Calculated properties

* La3O14Ta2Y3 in Pm: r2SCAN V/N 14.0 Å^3/atom